ωB97M-V//ωB97X-D3(BJ) gives gaseous ScF (name: scandium monofluoride) (remark: not checked against measurements; spin-contaminated) a vertical EA of 0.72 eV, an adiabatic electron affinity of 0.81 eV and a vertical electron detachment energy of the anion of 0.92 eV.

HSE06 hybrid DFT gives Re on W's site beside an adatom of H in free-standing monolayer 2H-WSe2 (remark: the same atoms are lower as another defect; such sites, shapes and spins missed their lab check) a total magnetic moment (spin only) in charge state -1 of 1 Bohr magnetons, a distance from Re to the nearest Se atom, charge state q = -1 of 2.45 angstrom, a Bader (QTAIM) charge of the Re atom, q = -1 of 0.58 e, a distance from H to the nearest Se atom, charge state q = -1 of 1.54 angstrom, a Δz of H above the outermost atomic plane (q = -1) of 1.14 angstrom and a Bader (QTAIM) charge of the H atom, q = -1 of -0.16 e.

r2SCAN+rVV10 gives a free-standing (112) slab of tetragonal (P42/nmc) HfO$_{2}$ with 5 cation layers (indexed on a 3.6 × 3.6 × 5.2 Å cell, bare, held to its symmetry) (remark: not checked against measurements; keeps its phase only while its symmetry is held) an average surface M–O_3c bond length of 2.18 angstrom and an average Bader charge of 3-fold coordinated surface O of -1.31 e.

rev-vdW-DF2 predicts that HF adsorbate on a clean TiC(100) substrate (coverage 0.82 per nm², intact) (remark: at best metastable, as a reacted form is lower in r2SCAN+rVV10) has a shortest F-Ti bond length between adsorbate and surface of 2.39 angstrom.

DD-r2SCAN predicts that Cu on Si's site in α-quartz SiO2 (space group P3221) (net spin 4 μB at charge +1 and 3 μB at charge 0) (remark: the same atoms are lower as another defect; such values missed their lab check) has a vertical emission energy for radiative electron capture at charge state +1 of 6.70 eV, a Franck-Condon photoionization energy for electron release from charge 0 of 9.43 eV, an E$_{em}$ for hole capture at q = 0 (vertical, if radiative) of 1.15 eV and a vertical valence-band-to-defect transition energy, initial charge +1 of 3.89 eV.

r2SCAN+rVV10 predicts that a bilayer of WSSe (Se-W-S from the bottom) on WSe2 in AbA CbC stacking (sites lettered from the bottom, anions in capitals, strained to a common lattice) (remark: not checked against measurements) has a vacuum-aligned VBM at Γ (upper-side vacuum) of -5.855 eV, a wavefunction weight on layer 1 from the bottom at the valence band edge E$_{v}$ of 18 %, a wavefunction weight on layer 2 from the bottom at the valence band edge E$_{v}$ of 82 %, a K-point conduction-band minimum (CBM) measured from the upper-surface vacuum level of -4.349 eV, a share of the CBM partial charge density in layer 1 from the bottom of 0.00 % and a share of the CBM partial charge density in layer 2 from the bottom of 100 %.

r2SCAN+rVV10//rev-vdW-DF2 predicts that adsorbed HI + adsorbed F → adsorbed HF + adsorbed I over Ru(0001) (remark: not checked against measurements) has a reaction energy relative to isolated adsorbed species, without coadsorbate interactions of -1.69 eV.

PBE0-D3(BJ)//ωB97X-D3(BJ) predicts that the gas-phase dissociative electron attachment e⁻ + InCl(NMe3) → In(NMe3)⁻ + Cl (remark: not checked against measurements) has a thermochemical threshold at 0 K of 4.40 eV.

RPBE//r2SCAN+rVV10 predicts that the reaction Zr(Me2amd)* + H(Me2amd)(g) → Zr(Me2amd)2* + H* (on O) (Me2amd = N,N'-dimethylacetamidinate) at a top Zr atom (originally bonded to 6 O) on uncovered monoclinic ZrO$_{2}$ ($\bar{1}$11) (1.33 nm² cell) (remark: not checked against measurements; a state may be metastable) has a reaction energy ΔE for taking up the ligand of 1.01 eV.

scalar-relativistic LDA predicts that a two-atom system of uncharged C and Zr in free space (lowest electronic state found, relative to the separate atoms) (remark: not checked against measurements) has an E$_{int}$ at R = 0.125 Å of 11111.3 eV, an E$_{int}$ at R = 0.15 Å of 8016.0 eV, an E$_{int}$ at R = 0.2 Å of 4674.5 eV, an E$_{int}$ at R = 0.25 Å of 3027.8 eV, an E$_{int}$ at R = 0.3 Å of 2026.4 eV and an E$_{int}$ at R = 0.35 Å of 1386.8 eV.

PBE0-D3(BJ)/SMD//B3LYP-D4 predicts that aqueous-phase scission of the gallium–nitrogen bond in Ga(OH)$_{2}$(H$_{2}$O)-NHGa(OH)$_{2}$(H$_{2}$O) (a molecular model for GaN) by the Cl⁻ ion (3 further explicit waters, etchant at 1 mol/L, a path on which the metal first binds the new group) (remark: this method missed its lab check; the metal has fewer neighbors than in many solids, so may react far more easily than its film; the metal may hold too few waters; ωB97M-V's barriers on metals are below measured ones; forms with a further bridge, which can be much lower, were left out) has a Gibbs free energy barrier at 25 °C (largest rise from the reactants or any preceding minimum) of 56.9 kJ mol⁻¹ and a log10 of the per-bond transition state theory rate in s⁻¹ at 25 °C in 1 M etchant of 2.8.

r2SCAN meta-GGA gives an O atom (neighbours Ga at 1.91 Å (which has 3 O), In at 2.16 Å (6 O), In at 2.26 Å (5 O); 2.95 Å from the defect) at an O vacancy (charge +1; the missing O was bonded to 1 In, 2 Ga and 1 Zn; nearest metals Ga at 1.8 Å, In at 1.9 Å, Ga at 2.5 Å, Zn at 2.6 Å and Ga at 3.8 Å) in a-InGaZnO (In:Ga:Zn = 1:2:1) (remark: a learned potential made the glass; this form is never the stable one in HSE06) a s-projected atomic spin population (PAW sphere) of 0.006 electrons and a l = 1 projected spin population in the atom's PAW augmentation sphere of 0.069 electrons.